First-principles data

* pristine Rh(111), surface Rh atom (bonded to 9 Rh, and to 2 C of the adsorbate; 0.2 Å above the adsorbate-free surface's top heavy atom) beside reacted thiophene (rearranged), at a coverage of 1.01/nm²: PBEsol ΔSCF on r2SCAN+rVV10 geometries (remark: its lab check passed, but had no case like this; other products may be lower) core-level Rh 3d5/2 binding energy (from the Fermi level, calibrated to one measured line) 307.08 eV, core-level Rh 3d5/2 binding-energy shift (relative to the substrate's own line) -0.14 eV